Formula, Space group, Theory, Remark, Mixing enthalpy with respect to I4/mmm Mg₂LaPd₂ and I4/mmm Li₂LaPd₂ [meV atom⁻¹]
Li₃MgLa₂Pd₄, C222, DFT-r2SCAN, doubtful, -10.79